First-principles data

compound & space group & system & method & remark & result \\
\hline
amorphous gallium-zinc oxide (2:1 Ga:Zn) & - & Ga atom (bonded to 5 O at 1.83 to 2.18 Å), pristine structure from quench run 5 & r2SCAN meta-GGA & such values missed their lab check; a learned potential made the glass; the sign means little, as η is near 1 & ⁷¹Ga C_Q 18.6 MHz; asymmetry parameter of the nuclear quadrupole interaction 0.91 \\
monoclinic hafnia & No. 14 & sulfur–lithium defect pair (S$_{\mathrm{O}}$–Li$_{\mathrm{i}}$), charge +1, on the O site with 3 Hf at 2.04 to 2.14 Å, atom: S with 5 Hf at 2.37 to 3.27 Å, 7 O at 2.66 to 2.98 Å and 1 Li at 2.68 Å, part of the defect & r2SCAN meta-GGA & - & ground-state q$_{Bader}$(S) -1.13 e \\
reaction of RuO(NH$_{2}$)$_{2}$F$_{2}$ with NH$_{3}$ to form RuO(NH$_{2}$)$_{3}$F and HF in the gas phase & - & - & transition-state theory with Eckart tunneling on CCSD(T)//ωB97X-D3(BJ) (ωB97X-V for some structures) & the same calculation in ωB97M-V missed its lab check on rates; its basis overbinds saddles with such heavy atoms, so the barrier is probably too low & log10 k at 100 °C (high-pressure limit, k in cm³ molecule⁻¹ s⁻¹) -17.1; log10 k at 200 °C (high-pressure limit, k in cm³ molecule⁻¹ s⁻¹) -16.5; log10 k at 300 °C (high-pressure limit, k in cm³ molecule⁻¹ s⁻¹) -16.0; log10 k at 400 °C (high-pressure limit, k in cm³ molecule⁻¹ s⁻¹) -15.6 \\
amorphous In-Ga-Zn oxide (In:Ga:Zn = 1:4:1) & - & Ga atom (bonded to 4 O; to 5 O without the defect; 2.07 Å from the defect) at an O vacancy (charge +2; the missing O was bonded to 1 In and 2 Ga; nearest metals Ga at 2.1 Å, In at 2.1 Å, Ga at 2.6 Å, Ga at 3.0 Å and In at 3.5 Å) & LAK on r2SCAN geometries & such values missed their lab check; a learned potential made the glass & ⁷¹Ga C_Q -19.4 MHz \\
boron nitride & - & B PKA, hexagonal BN structure, bonded to 3 N, 192-atom cell at 0 K, at r2SCAN+rVV10's lattice, kicked about 3° off [11-20], 33° from pointing at a bonded neighbour, on a line that passes 0.1 Å from the B atom 2.5 Å ahead, one trajectory after a recoil of 81 eV & r2SCAN meta-GGA & not checked against measurements & stored defect energy after relaxation 11.16 eV \\
an In dangling bond (backed by two P and one O) with added OH near the interface of Al2O3 on In-terminated InP(001) & - & 0.3 Å into the InP from interface 2, the lower cation-terminated (001) face of InP against Al2O3 & r2SCAN meta-GGA & one site in one model; shallow levels aren't counted; a lower structure may be missing; the passivant also bonds to other atoms & sole stable charge state within the InP band gap 0.00 e \\
sublimation Ga2(C5H10N)2(Me)4(s) → Ga2(C5H10N)2(Me)4(g) (C5H10N has SMILES [NH-]C1CCCC1) & - & molecular crystal, space group P21, hypothetical packing copied from the Al analogue & rev-vdW-DF2 & this method missed its lab check on differences between like compounds; probably too high, as the crystal has no thermal expansion or disorder & S$_{gas}$ − S$_{solid}$ at 298 K and 1 bar 249 J/(mol K) \\
zinc-blende gallium phosphide & No. 216 & silicon–vacancy defect pair (Si$_{\mathrm{Ga}}$–V$_{\mathrm{Ga}}$), lowest formation energy configuration for each q & r2SCAN meta-GGA & the spin is unsure; not checked against measurements & algebraically smallest eigenvalue of P$_{ij}$, the elastic dipole tensor, in the 0 charge state (positive if the crystal expands) -9.9 eV; middle principal value of the elastic dipole tensor P$_{ij}$ at q = 0 (positive = expands the crystal) -9.6 eV; largest eigenvalue of the defect force-dipole tensor at charge 0 (positive when the defect expands the lattice) -2.4 eV \\
Ir(111) + 1/4 ML O (fcc hollows, 2×2) & - & band of the bend of CH bonded to two C and Ru (mixed with the twist of CH2 bonded to two C; C-C stretch of CH bonded to two C and Ru; the 3rd highest in wavenumber of 6 such; 5 modes per cell) at the reacting site after the step Ru(EtCp)2 → C14H17Ru* + H* (Ru(EtCp)2 dissociates at a C-H bond of an ethyl's CH3), computational cell 1.0 nm² in area & r2SCAN+rVV10 & not checked against measurements; the product may have lower forms & IR intensity per cell with the field normal to the surface 0.7 km/mol \\
Ge on Ti's site in amorphous Ti47N33O20 & - & mean over sites & RPBE on r2SCAN geometries & not checked against measurements; a learned potential made the glass & E$_{sub}$ with μ_Ge and μ_Ti set to the bulk elements 4.33 eV \\
solid Hf(C5H9N2)4 (C5H9N2 has SMILES CC(=N)C=C(C)[NH-]) & - & hypothetical molecular crystal, P21/c, primitive cell containing 8 f.u., structure prototype: the Zr analog & rev-vdW-DF2 & - & average hafnium–nitrogen bond length 2.279 angstrom; shortest intermolecular carbon–hydrogen contact distance 2.68 angstrom; shortest intermolecular nitrogen–hydrogen contact distance 2.64 angstrom; min. intermol. H-H dist. 2.24 angstrom; shortest intermolecular hafnium–carbon contact distance 4.40 angstrom \\
α-cristobalite SiO2(101) with 4.9 single silanols per nm² & - & band of the Si-O stretch of OH bonded to Si (mixed with the bend of OH bonded to Si; motion of the slab's own bonds; 5 modes per cell) at the reacting site before the step O-H* + Ru(EtCp)(dmpd) → O-Ru(dmpd)* + EtCpH (dmpd = 2,4-dimethylpentadienyl), 1.6 nm² cell & DFT (PBEsol) & such values missed their lab check in r2SCAN+rVV10 & intensity-weighted band center in the harmonic approximation 905 cm^-1 \\
C_O defect near the interface between amorphous SiO$_{2}$ and the amorphous InGaZnO$_{4}$ beneath it & - & depth in a-InGaZnO$_{4}$ = 6.7 Å, relative to interface 2 & TASK & one site in one model; the glass itself may hold the carrier; includes a wider rearrangement of the stack; an unsure charge correction; its depth differs with its charge; the same calculation in HSE06 missed its lab check & Fermi level above the amorphous InGaZnO$_{4}$ VBM at which charge states +6 and +4 have equal formation energy 1.72 eV \\
system of one C atom and an unsupported 1H-WSe$_{2}$ monolayer with one vacant Se site in its upper face & - & at the penetration transition state & HSE06-D3(BJ) on r2SCAN+rVV10 geometries & bonds of the sheet break open & calculated Γ-point band gap (80-atom sheet supercell) 1.16 eV \\
NiSi2 & Fm-3m & Ca on Ni's site & r2SCAN meta-GGA & not checked against measurements & heat of solution of calcium (references: bulk Ca and bulk Ni) 6.08 eV \\
HCOOH adsorbed on fluorinated rutile TiO2(110), with 5.2 terminal F and 5.2 bridging F per nm² & - & coverage 0.87 per nm², intact & RPBE-D3//r2SCAN+rVV10 & not checked against measurements; depends on the slab's thickness; the surface is metastable, as it has a lower form & adsorbate binding energy E$_{b}$ (more negative = stronger binding) 0.01 eV \\
polar Pca2₁ phase of Hf$_{0.5}$Zr$_{0.5}$O$_{2}$ with 12.5 cat.% Gd and compensating vacancies on 3.12% of O sites & - & (001) film with ε$_{xx}$ = ε$_{yy}$ = 0% in the film plane, one Hf$_{14}$Zr$_{14}$Gd$_{4}$O$_{62}$ SQS supercell, homogeneous reversal via space group Pbcm, O atoms traversing the cation planes & r2SCAN+rVV10 & not checked against measurements & activation barrier for ferroelectric switching 165.4 meV per formula unit; ΔE(reversed − initial), same dopant site occupancy 26.6 meV per formula unit; P$_{s}$ = ΔP/2 along the c axis 69.6 μC/cm² \\
InGaZnO$_{4}$ (amorphous, low density, 5.24 g/cm³) & - & In atom (bonded to 5 O; 3.94 Å from the defect) at an O vacancy with one H 2.4 Å away (charge -1; as H on metal; the missing O was bonded to 1 Ga and 2 Zn; the metals nearest to the vacant site are Zn at 1.5 Å, Ga at 1.6 Å, Zn at 1.6 Å, Zn at 3.5 Å and Ga at 3.6 Å) & r2SCAN meta-GGA & not checked against measurements; a learned potential made the glass; metals trap two of the electrons, and in HSE06 such forms are almost never as stable as charge +1; without the cell's charged background, about 0.2 eV higher per unit of positive charge; with the core hole its sign may differ & initial-state contribution to the In 1s binding energy shift from the average over In atoms in the defect-free film -0.07 eV; initial-state ΔBE(In 1s) vs. the same atom without the defect -0.11 eV \\
trinickel silicide & No. 221 & Ge solute, Δμ$_{i}$ ≤ 0 and vacancy E$_{f}$ ≥ 0 as the only bounds on the rich limits, no limits from other compounds & RPBE on r2SCAN geometries & the same calculation in r2SCAN missed its lab check; this route is in doubt & activation energy for Ni-vacancy-mediated diffusion at equilibrium under Ni-rich conditions, referenced to the most stable site 3.73 eV; equilibrium activation energy for diffusion by the Ni vacancy mechanism, relative to its most stable site (Si-rich limit) 1.49 eV \\
amorphous phase of MgSiO$_{3}$ & - & reaction Si-O + H2 → Si-H + H-O of one molecule with one Si-O bond, attack at Si 4-fold coordinated by O, leaving O linked to 1 Si and 2 Mg at 91° and 170° to the reacting bond, one 1.62 Å bond chosen for low product energy & transition-state theory on r2SCAN+rVV10 & not checked against measurements; a learned potential made the glass; other bonds change too; may be several orders of magnitude too high; the search is unsure in glasses with a metal; no tunnelling or back reaction & base-10 logarithm of the per-bond reaction rate in s⁻¹ under equilibrium with the gas phase (p = 1 bar, T = 25 °C) -37.7 \\
CH$_{3}$NHCH$_{2}$CH$_{2}$N(CH$_{3}$)CH$_{3}$* on Al-terminated Ni$_{2}$Al$_{3}$(10-11) & - & - & rev-vdW-DF2 & - & change in zero-point vibrational energy (ZPVE) upon adsorption 0.08 eV; net charge of the adsorbed species by Bader analysis -0.32 e; work-function difference between the surface with and without the adsorbate, one adsorbate per 1.21 nm² -1.32 eV; upper end of the adsorbate's harmonic vibrational spectrum 3122 cm^-1 \\
short-circuited W(110)/Pca2_1-HfO$_{2}$(001)/W(110) heterostructure & - & 8 cation planes thick, bcc W strained to fit the film, abrupt single-domain model, polarization counted from cubic fluorite, with 1 O added for each outermost cation at its top interface & r2SCAN+rVV10 & not checked against measurements; such voltages were far off in lab checks, mostly with the wrong sign & built-in potential difference at zero D field (electron SBH, top minus bottom) -0.09 V \\
Al$_{2}$La & No. 227 & oxygen–vacancy defect pair (O$_{\mathrm{i}}$–V$_{\mathrm{Al}}$) & LAK + defect scattering theory & not checked against measurements & dilute-limit defect resistivity per at.% 50.9 μΩ cm per at.% \\
chlorine interfacial diffusion at the coincidence-lattice interface of Cu(111) against Al-terminated Al$_{2}$O$_{3}$(0001) in its α phase & - & 13:4 heterointerface supercell, azimuthal angle 13.9°, misfit strain of -4.2% and -4.2% accommodated in Al$_{2}$O$_{3}$ & DFT (PBEsol) & the same calculation in r2SCAN missed its lab check; an idealized interface; metastable, as the host can rebuild around the defect; the cell's two interfaces act on each other across the thin layer & activation energy for migration of the Cl interstitial or interstitialcy along [-101] 0.93 eV; activation energy for migration of the Cl interstitial or interstitialcy along [1-21] 0.93 eV \\
wurtzite-type AlN with beryllium substituted on 16.7% and silicon on 16.7% of the cation sites & - & zero pressure, single Al$_{32}$Be$_{8}$Si$_{8}$N$_{48}$ SQS realization, uniform (no nucleation or domain walls) switching through the layered hexagonal structure & DFT (PBEsol) & not checked against measurements & activation barrier for ferroelectric switching 267.2 meV per formula unit; ΔE(reversed − initial), same dopant site occupancy 1.3 meV per formula unit; P$_{s}$ = ΔP/2 along the c axis 141.2 μC/cm² \\
O-vacancy defect near the interface of an amorphous La$_{2}$O$_{3}$ film on amorphous SiO$_{2}$ & - & a-SiO$_{2}$ side, 6.0 Å from interface 1, site with 2 Si nearest neighbors & HSE06 hybrid DFT & one site in one model; a metastable level; this method missed its lab check & unrelaxed trap level (-2 → -1, initial-state geometry) above the valence band top of amorphous La$_{2}$O$_{3}$ 2.94 eV; Franck-Condon shift in the final state of the -2 → -1 charge transition 1.37 eV; ΔQ (-1/-2) 3.2 amu^½ Å \\
near-interface N vacancy with incorporated Cl in the Si$_{3}$N$_{4}$/Si(001) stack & - & 0.1 Å from interface 1 on the Si side & r2SCAN meta-GGA & one site in one model; one charge is only metastable; the same calculation in HSE06 missed its lab check & trap energy E$_{T}$ − E$_{V}$ for the +2/+1 transition, referenced to the Si valence band -0.06 eV \\
elementary step Rh(CH$_{2}$CHCH$_{2}$)(CO)$_{2}$* → Rh(CH$_{2}$CHCH)(CO)$_{2}$* + H* on O-covered Rh(211) with 7.5 preadsorbed O atoms per nm² & - & slab area 1.07 × 10⁻¹⁴ cm² per cell & rev-vdW-DF2 & this method missed its lab check on clean surfaces' barriers; the layer rearranges into a higher form than its reference, and a lower one may exist; it binds differently on the clean surface & E$_{TS}$(covered) − E$_{TS}$(clean), both relative to the gas phase 2.05 eV \\
OsAl & No. 221 & suspended (111)-oriented film, 0.78 nm in thickness,, 9-atomic-layer slab, Al termination on both surfaces, 300 K, current ∥ [10-1] & RPBE on rescaled r2SCAN geometries & not checked against measurements & ballistic conductance normalised to width 7.63 G₀/nm; ballistic conductance per unit cross-sectional area 0.750 ×10¹⁵ S/m²; ballistic conductance per area normalized to the bulk value 0.563; (σ/τ)/(σ/τ)_bulk at equal constant τ 0.260 \\
substitutional Cl on Ir sites at the IrAl(110)/TaN(0001) interface (WC-type TaN, Ta-terminated) & - & solute replacing Ir, d = 0.6 Å from the interface plane, solute density 1/1.14 nm⁻², coincidence cell 9:16, twist 5.9°, ε(TaN) = -0.4%, -4.2% & r2SCAN meta-GGA & not checked against measurements; an idealized interface, with no sites tried inside the TaN & E$_{seg}$ vs. substitutional solute in bulk IrAl (E$_{seg}$ < 0: segregation favored) -1.47 eV \\
molybdenum mononitride & No. 62 & P bound to the Mo vacancy, P coordinated by 3 N, vacancy formation energy included, P referenced to P2 gas and removed Mo to elemental Mo & RPBE on rescaled r2SCAN geometries & not checked against measurements; the defect's cell may have distorted, which slightly raises its energy & solution energy without ZPE correction 2.71 eV; energy of solution corrected for zero-point vibrations using r2SCAN frequencies 2.76 eV \\
LaF3(0001) & - & ligand transfer F* + B(CH3)3 → CH3* + BF(CH3)2, which hands CH3 to a top La atom (originally bonded to 9 F), 1.33 nm² cell & r2SCAN+rVV10 & this method missed its lab check on barriers; a higher saddle may lie on the way; a lower path may exist; the barrier may be largely the molecule's release from another site; the saddle covers only a later part of the step; the saddle covers only part of the step & E$_{a}$,rev (from the adsorbed products) 0.39 eV \\